Relaxed structures from a DFT study of EtSH adsorbed on Ge(100)-(2×1), with one SH and one H on each dimer, and every SH on the same side of the row

They can include metastable forms and reference structures, such as a clean host or a free molecule. Learned potentials proposed many of the starting structures, and made any amorphous part.

A slab (C2Ge56H30S5), relaxed in r2SCAN+rVV10 with the first 32 atoms held:
93
Lattice="11.3135 0 0 0 11.3135 0 0 0 33" pbc="T T F"
H 3.677 0.849 5.008
H 9.332 0.846 5.002
H 4.809 1.98 5.006
H 10.468 1.982 5.001
H 0.847 3.673 5.001
H 6.505 3.678 5.008
H 1.982 4.81 5.002
H 7.637 4.81 5.006
H 3.675 6.502 5
H 9.333 6.506 5.008
H 4.812 7.638 5.001
H 10.465 7.64 5.005
H 0.85 9.334 5.009
H 6.503 9.33 5.001
H 1.98 10.467 5.006
H 7.641 10.466 5
Ge 2.828 0 5.938
Ge 8.485 0 5.938
Ge 0 2.828 5.938
Ge 5.657 2.828 5.938
Ge 2.828 5.657 5.938
Ge 8.485 5.657 5.938
Ge 0 8.485 5.938
Ge 5.657 8.485 5.938
Ge 1.414 1.414 7.353
Ge 7.071 1.414 7.353
Ge 4.243 4.243 7.353
Ge 9.899 4.243 7.353
Ge 1.414 7.071 7.353
Ge 7.071 7.071 7.353
Ge 4.243 9.899 7.353
Ge 9.899 9.899 7.353
Ge 11.292 0.019 8.762
Ge 8.507 2.806 8.757
Ge 2.806 2.853 8.759
Ge 0.022 5.635 8.758
Ge 5.633 5.679 8.76
Ge 2.848 8.466 8.758
Ge 8.466 8.507 8.76
Ge 5.677 11.293 8.758
Ge 4.242 1.417 10.085
Ge 7.069 4.238 10.083
Ge 9.904 7.071 10.088
Ge 1.415 9.898 10.093
Ge 7.07 9.9 10.249
Ge 9.899 1.415 10.253
Ge 1.415 4.245 10.255
Ge 4.236 7.072 10.252
Ge 8.487 5.649 11.442
Ge 2.834 0.001 11.451
Ge 5.664 2.82 11.454
Ge 0.016 8.469 11.462
Ge 8.479 0.004 11.709
Ge 11.312 2.831 11.711
Ge 2.821 5.664 11.718
Ge 5.647 8.493 11.703
Ge 1.491 1.338 13
Ge 6.99 1.484 13.02
Ge 4.315 4.163 12.992
Ge 9.821 4.323 13.004
Ge 7.138 6.992 12.979
Ge 1.344 7.149 13.046
Ge 9.979 9.823 12.984
Ge 4.167 9.985 13.007
Ge 6.205 5.103 14.243
Ge 9 7.962 14.235
Ge 5.132 0.52 14.286
Ge 3.358 2.3 14.261
Ge 7.977 3.339 14.267
Ge 10.775 6.177 14.278
Ge 2.319 9.024 14.281
Ge 0.528 10.783 14.259
H 5.491 0.155 15.732
H 8.327 3.002 15.724
H 11.095 5.778 15.727
H 2.726 8.678 15.718
H 4.747 6.332 16.241
S 8.362 8.73 16.247
S 11.268 0.17 16.31
S 2.67 2.883 16.313
S 5.798 5.505 16.427
H 3.768 3.631 16.566
H 7.714 7.599 16.602
H 10.547 10.382 16.602
H 0.539 7.894 16.743
H 1.666 5.507 17.037
S 2.32 6.529 17.62
C 0.91 7.675 17.748
H 1.347 8.599 18.132
H 10.675 6.253 18.247
C 11.112 7.17 18.647
H 10.318 7.917 18.716
H 0.173 6.957 19.649

A slab (C2Ge56H30S5), relaxed in r2SCAN+rVV10 with the first 32 atoms held:
93
Lattice="11.3135 0 0 0 11.3135 0 0 0 33" pbc="T T F"
H 3.677 0.849 5.008
H 9.332 0.846 5.002
H 4.809 1.98 5.006
H 10.468 1.982 5.001
H 0.847 3.673 5.001
H 6.505 3.678 5.008
H 1.982 4.81 5.002
H 7.637 4.81 5.006
H 3.675 6.502 5
H 9.333 6.506 5.008
H 4.812 7.638 5.001
H 10.465 7.64 5.005
H 0.85 9.334 5.009
H 6.503 9.33 5.001
H 1.98 10.467 5.006
H 7.641 10.466 5
Ge 2.828 0 5.938
Ge 8.485 0 5.938
Ge 0 2.828 5.938
Ge 5.657 2.828 5.938
Ge 2.828 5.657 5.938
Ge 8.485 5.657 5.938
Ge 0 8.485 5.938
Ge 5.657 8.485 5.938
Ge 1.414 1.414 7.353
Ge 7.071 1.414 7.353
Ge 4.243 4.243 7.353
Ge 9.899 4.243 7.353
Ge 1.414 7.071 7.353
Ge 7.071 7.071 7.353
Ge 4.243 9.899 7.353
Ge 9.899 9.899 7.353
Ge 11.291 0.025 8.762
Ge 8.507 2.809 8.757
Ge 2.803 2.851 8.76
Ge 0.02 5.635 8.758
Ge 5.637 5.679 8.763
Ge 2.85 8.466 8.755
Ge 8.464 8.504 8.761
Ge 5.678 11.29 8.755
Ge 4.241 1.411 10.08
Ge 7.078 4.245 10.09
Ge 9.899 7.066 10.09
Ge 1.419 9.902 10.084
Ge 9.897 1.423 10.256
Ge 1.407 4.242 10.255
Ge 4.24 7.075 10.251
Ge 7.069 9.898 10.25
Ge 5.663 2.817 11.438
Ge 0.011 8.479 11.442
Ge 8.497 5.647 11.47
Ge 2.839 11.307 11.453
Ge 8.475 0.009 11.703
Ge 11.304 2.839 11.728
Ge 2.817 5.665 11.704
Ge 5.651 8.49 11.713
Ge 1.493 1.334 12.992
Ge 6.983 1.489 13.008
Ge 4.315 4.161 12.968
Ge 7.146 6.997 13.001
Ge 1.33 7.15 13.014
Ge 9.975 9.824 12.968
Ge 4.169 9.981 13.023
Ge 9.82 4.325 13.058
Ge 3.353 2.31 14.249
Ge 6.19 5.104 14.238
Ge 0.522 10.784 14.247
Ge 5.129 0.531 14.285
Ge 7.956 3.326 14.294
Ge 10.791 6.2 14.307
Ge 9.009 7.982 14.257
Ge 2.3 9.01 14.268
H 5.498 0.176 15.732
H 8.273 2.921 15.736
H 11.21 5.862 15.745
H 2.656 8.645 15.72
H 4.648 6.468 16.028
S 8.414 8.917 16.208
S 11.294 0.182 16.297
S 2.661 2.96 16.28
S 5.62 5.601 16.372
H 3.72 3.78 16.47
H 10.524 10.421 16.575
H 10.725 3.241 16.849
H 8.123 7.764 16.846
S 8.831 5.427 17.634
C 10.593 3.282 17.93
H 11.125 5.373 18.096
H 9.769 2.615 18.192
H 7.941 4.563 18.15
H 0.19 2.895 18.394
C 10.319 4.698 18.392
H 10.22 4.767 19.476

A slab (C2Ge56H30S5), relaxed in r2SCAN+rVV10 with the first 32 atoms held:
93
Lattice="11.3135 0 0 0 11.3135 0 0 0 33" pbc="T T F"
H 3.677 0.849 5.008
H 9.332 0.846 5.002
H 4.809 1.98 5.006
H 10.468 1.982 5.001
H 0.847 3.673 5.001
H 6.505 3.678 5.008
H 1.982 4.81 5.002
H 7.637 4.81 5.006
H 3.675 6.502 5
H 9.333 6.506 5.008
H 4.812 7.638 5.001
H 10.465 7.64 5.005
H 0.85 9.334 5.009
H 6.503 9.33 5.001
H 1.98 10.467 5.006
H 7.641 10.466 5
Ge 2.828 0 5.938
Ge 8.485 0 5.938
Ge 0 2.828 5.938
Ge 5.657 2.828 5.938
Ge 2.828 5.657 5.938
Ge 8.485 5.657 5.938
Ge 0 8.485 5.938
Ge 5.657 8.485 5.938
Ge 1.414 1.414 7.353
Ge 7.071 1.414 7.353
Ge 4.243 4.243 7.353
Ge 9.899 4.243 7.353
Ge 1.414 7.071 7.353
Ge 7.071 7.071 7.353
Ge 4.243 9.899 7.353
Ge 9.899 9.899 7.353
Ge 11.291 0.026 8.761
Ge 8.508 2.807 8.757
Ge 2.802 2.851 8.759
Ge 0.021 5.635 8.758
Ge 5.639 5.679 8.762
Ge 2.849 8.466 8.757
Ge 8.463 8.503 8.762
Ge 5.677 11.291 8.756
Ge 4.238 1.411 10.08
Ge 7.079 4.242 10.088
Ge 9.9 7.065 10.091
Ge 1.416 9.904 10.084
Ge 4.244 7.075 10.249
Ge 9.897 1.418 10.256
Ge 1.407 4.242 10.256
Ge 7.068 9.898 10.251
Ge 5.66 2.82 11.436
Ge 0.006 8.486 11.443
Ge 8.504 5.637 11.469
Ge 2.839 11.304 11.455
Ge 8.474 0.006 11.707
Ge 11.304 2.834 11.726
Ge 2.822 5.668 11.701
Ge 5.652 8.49 11.714
Ge 1.495 1.336 12.991
Ge 6.979 1.492 13.001
Ge 4.317 4.166 12.972
Ge 7.149 6.986 12.989
Ge 1.333 7.156 12.999
Ge 9.971 9.823 12.984
Ge 4.169 9.981 13.029
Ge 9.827 4.316 13.064
Ge 3.354 2.312 14.248
Ge 6.19 5.109 14.248
Ge 5.131 0.534 14.286
Ge 7.95 3.326 14.292
Ge 10.807 6.198 14.292
Ge 9.007 7.961 14.253
Ge 2.297 9.01 14.273
Ge 0.521 10.79 14.251
H 5.502 0.182 15.733
H 8.247 2.869 15.721
H 11.28 5.881 15.715
H 2.649 8.64 15.724
H 4.495 6.326 15.966
S 11.267 0.219 16.292
S 2.632 2.95 16.272
S 8.356 8.752 16.252
S 5.596 5.658 16.364
H 3.71 3.731 16.513
H 10.743 3.755 16.58
H 7.602 7.674 16.557
H 10.606 10.413 16.646
C 10.234 3.797 17.546
S 8.954 5.095 17.499
H 9.781 6.155 17.525
H 9.669 2.869 17.651
H 0.493 4.878 18.559
H 0.607 3.122 18.694
C 11.224 3.963 18.682
H 10.712 4.011 19.644

A slab (C2Ge56H30S5), relaxed in r2SCAN+rVV10 with the first 32 atoms held:
93
Lattice="11.3135 0 0 0 11.3135 0 0 0 33" pbc="T T F"
H 3.677 0.849 5.008
H 9.332 0.846 5.002
H 4.809 1.98 5.006
H 10.468 1.982 5.001
H 0.847 3.673 5.001
H 6.505 3.678 5.008
H 1.982 4.81 5.002
H 7.637 4.81 5.006
H 3.675 6.502 5
H 9.333 6.506 5.008
H 4.812 7.638 5.001
H 10.465 7.64 5.005
H 0.85 9.334 5.009
H 6.503 9.33 5.001
H 1.98 10.467 5.006
H 7.641 10.466 5
Ge 2.828 0 5.938
Ge 8.485 0 5.938
Ge 0 2.828 5.938
Ge 5.657 2.828 5.938
Ge 2.828 5.657 5.938
Ge 8.485 5.657 5.938
Ge 0 8.485 5.938
Ge 5.657 8.485 5.938
Ge 1.414 1.414 7.353
Ge 7.071 1.414 7.353
Ge 4.243 4.243 7.353
Ge 9.899 4.243 7.353
Ge 1.414 7.071 7.353
Ge 7.071 7.071 7.353
Ge 4.243 9.899 7.353
Ge 9.899 9.899 7.353
Ge 11.295 0.021 8.755
Ge 8.502 2.809 8.76
Ge 2.81 2.854 8.76
Ge 0.028 5.634 8.761
Ge 5.631 5.677 8.761
Ge 2.848 8.461 8.759
Ge 8.464 8.504 8.754
Ge 5.673 11.297 8.762
Ge 4.242 1.426 10.098
Ge 7.058 4.237 10.093
Ge 9.9 7.071 10.08
Ge 1.412 9.897 10.085
Ge 9.911 1.421 10.243
Ge 7.064 9.889 10.24
Ge 1.438 4.256 10.261
Ge 4.228 7.056 10.258
Ge 8.488 5.649 11.437
Ge 0.013 8.467 11.448
Ge 2.832 11.309 11.447
Ge 5.646 2.839 11.489
Ge 0.021 2.843 11.697
Ge 5.644 8.467 11.695
Ge 8.485 11.311 11.67
Ge 2.83 5.663 11.769
Ge 1.492 1.34 12.998
Ge 7.018 1.469 12.981
Ge 9.848 4.331 12.982
Ge 7.13 6.973 12.984
Ge 9.965 9.825 12.954
Ge 4.163 9.959 12.991
Ge 4.324 4.168 13.102
Ge 1.323 7.162 13.059
Ge 5.192 0.464 14.242
Ge 8.041 3.292 14.228
Ge 8.978 7.977 14.214
Ge 0.491 10.803 14.237
Ge 3.405 2.202 14.274
Ge 6.294 5.061 14.299
Ge 10.747 6.203 14.278
Ge 2.281 9.061 14.268
H 5.535 0.116 15.698
H 8.402 2.937 15.677
H 11.012 5.821 15.738
H 2.657 8.799 15.733
S 2.754 6.032 15.985
H 2.796 4.694 16.223
S 8.336 8.732 16.23
S 11.197 0.15 16.293
S 2.831 2.385 16.458
S 6.22 5.355 16.526
H 5.009 5.983 16.523
H 10.387 10.406 16.504
H 7.724 7.576 16.578
H 4.092 2.643 16.856
H 1.514 7.486 17.369
C 1.91 6.483 17.54
H 1.059 5.812 17.655
H 3.661 7.139 18.628
C 2.828 6.445 18.747
H 3.237 5.445 18.896
H 2.276 6.725 19.648
